First-principles data

Compound, System, Functional, Remark, Result
polar orthorhombic (Pca21) Hf0.5Zr0.5O2, "film orientation (111), -3% biaxial strain, Hf16Zr16O64 simulation cell, one quasi-random structure", r2SCAN+rVV10, not checked against measurements, cell parameter a 5.178 Å; cell length b 4.990 Å; unit-cell parameter c 5.016 Å
wurtzite AlN with 4.17% Zn on the cation sublattice and 4.17% O on the anion sublattice, "relaxed lattice parameters and positions (zero stress), one Al46Zn2N46O2 SQS, no configurational averaging", PBEsol, the same calculation in r2SCAN+rVV10 missed its lab check, high-frequency dielectric constant perpendicular to the c axis 4.54; out-of-plane optical dielectric constant (parallel to c) 4.77
"AlN(10-10) with OH on every surface Al and H on every surface N, one per atom", "reaction O-H* + SiMe3(NMe2) → O-SiMe3* + HNMe2 (first ligand exchange), 0.93 nm² surface cell", RPBE//r2SCAN+rVV10, not checked against measurements, "binding energy before reaction (negative if bound) 0.30 eV; net reaction energy including product desorption, from separated reactants to separated products -0.41 eV; pre-desorption reaction energy, from separated reactants to adsorbed products 0.10 eV; E_des of the gaseous product -0.51 eV"
"amorphous SiOCN (hydrogen content 11 at.%, cell composition Si40O40N18C10H14)", "one triplet O2 molecule, at one cell's bottleneck, in a ring of 9 Si, 2 C, 4 N and 3 O atoms, centred 1.97 Å from the nearest atom of the undisturbed glass, closest contact O to H 2.37 Å", PBE0-D3(BJ) on r2SCAN+rVV10 geometries, not checked against measurements; the glass is a bond-switching model; the search can miss sites where the gas takes an electron or reacts, "bottleneck energy of the easiest permeation path through the glass, relative to the permeant in vacuum 0.86 eV; activation energy for diffusion, from the most stable site to the top of the easiest path through the glass 1.12 eV"
amorphous InGaZnO4 with a low mass density of 5.53 g cm⁻³, "O atom (bonded to 2 In and 1 Ga at 1.80 to 2.16 Å), melt-quench model no. 5, without defects", r2SCAN, such values missed their lab check; a learned potential made the glass, ¹⁷O quadrupole coupling C_Q (eQV_zz/h) 4.95 MHz; asymmetry parameter η of the electric field gradient tensor 0.73
rutile TiO2 with 1 Ti replaced by Al and 1 by Ta in a supercell of 8 formula units, "fully strained (110) epilayer on MoO2, lowest-energy configuration sampled, SG Cm", PBEsol, not checked against measurements; for one orientation of the dopants, strain energy E_strain relative to the zero-stress cell 170.5 meV per formula unit; mean in-plane stress (positive for tension) -9.3 GPa; in-plane strain ε_a imposed through the basal lattice constant (tensile > 0) 5.52 %; in-plane epitaxial strain applied through c (positive for tension) -5.96 %
the reaction BH2Cl* → BHCl* + H* on Rh(111), -, harmonic transition-state theory on rev-vdW-DF2, this method missed its lab check on barriers; no saddle was found on the path; further bonds break past the saddle, log10 k_fwd (s⁻¹) at 200 °C 10.7; log10 k_fwd (s⁻¹) at 300 °C 11.2; log10 k_fwd (s⁻¹) at 400 °C 11.6; log10 of the reaction probability per gas-surface collision at 300 °C 0.0
substitutional N at the Cl site in a freestanding β-ZrNCl monolayer, -, r2SCAN+rVV10, such values missed their lab check, (+1/+2) thermodynamic transition level above the valence band edge -0.22 eV; (+1/+2) thermodynamic transition level below the conduction band edge 2.42 eV; (+2/+1) charge transition level relative to the vacuum level -7.17 eV; (0/+1) thermodynamic transition level above the valence band edge 0.93 eV; (0/+1) thermodynamic transition level below the conduction band edge 1.26 eV; (+1/0) charge transition level relative to the vacuum level -6.02 eV
gaseous ZrCl2I, name: dichloroiodozirconium, binary-encounter-Bethe (BEB) theory on Hartree-Fock orbitals with an ωB97M-V threshold, not checked against measurements; Hartree-Fock's electronic state may differ from DFT's, peak electron-impact TICS 15.2 Å²; E(σ_max) for electron-impact ionization 64 eV
gaseous Ge(NH2)2, name: diamidogermanium, ωB97X-D3(BJ), -, distance between the central Ge atom and a coordinating N atom 1.827 Å; N–Ge–N angle 97 degrees
gaseous AlMe2(OCH2CF3)⁻, "doublet, anion of: dimethyl(2,2,2-trifluoroethoxo)aluminium", ωB97X-D3(BJ), -, minimum Al–C distance between central atom and ligand 1.996 Å; longest Al–C distance from the central atom to a ligand 2.009 Å; Al–O separation 1.798 Å; C–Al–C angle 113 degrees; smallest C–Al–O bond angle 106 degrees; largest ∠C–Al–O 108 degrees
P-doped amorphous SiO2 (PSG) with eight Si atoms for every P atom (simulation cell Si32P4O74), "one H2O molecule, in the ring of 8 Si and 8 O forming one cell's limiting constriction, whose centre lies 1.46 Å from the nearest atom of the undistorted network, shortest contact 1.56 Å for H···O", r2SCAN+rVV10, not checked against measurements; the glass is a bond-switching model; a lower path may be missing, "bottleneck energy of the easiest permeation path through the glass, relative to the permeant in vacuum 0.14 eV; activation energy for diffusion, from the most stable site to the top of the easiest path through the glass 0.77 eV; ZPE correction to the permeation barrier 0.14 eV"
N-doped 180° (100) domain wall (N on the O site) in the polar orthorhombic Pca2_1 phase of ZrO2, "tetragonal order retained and polar layers in registry across the DW, defect charge -1, site (0.25, 0.75, 0.25) of the nonpolar reference cell, O site coordination 3, 1 defect/51 Å² of DW", r2SCAN+rVV10, "not checked against measurements; uncorrected for its images' field, which can attract the wall", absolute value of the defect energy difference between the two domains 0.004 eV
"thermal ALD of Ir on Ir(111) from IrCl3, then O2, then CH3OH", "doses: 10 Pa for 2 s then 100 Pa for 10 s then 100 Pa for 10 s, with 5 s purges", a mean-field microkinetic model on optB88-vdW//rev-vdW-DF2 (worse than guessing on published processes), "this model missed its lab check; unlimited, CVD-like growth from an endless supply of gas, with solid C favoured; the outcome rests on a by-product's vapour pressure, which is very unsure", net Ir atom uptake per ALD cycle at 400 °C 900 atoms/nm²
Si(111) surface with each outermost Si atom capped by one H atom, "N atom (in F2N; bonded to 2 F, and to Si of the surface) of reacted NF3 (split into F2N (on Si) and F (on Si)), θ = 0.87 nm⁻²", r2SCAN ΔSCF on r2SCAN+rVV10 geometries, not checked against measurements; other products may be lower, initial-state contribution to the N 1s core-level shift relative to N bonded to 3 F in gas-phase NF3 -4.47 eV
"tetragonal (P42/nmc) ZrO2 with La on 12.5% of the cation sites, Ge on 6.25% of the cation sites and compensating vacancies on 3.12% of the O sites", "stress-free, one quasi-random Zr26La4Ge2O62 cell", r2SCAN+rVV10, "the tetragonal cell is distorted, and is tetragonal only on average", average Bader charge of La 2.15 e; average Bader charge of Zr 2.69 e; average Bader charge of Ge 2.49 e; average Bader charge of O -1.34 e